Simulation summary

[SevenNet-l3i5 (machine-learned potential)] cadmium mercury zinc telluride (CdHgZnTe3) in Imm2: enthalpy of formation = -0.37 eV per atom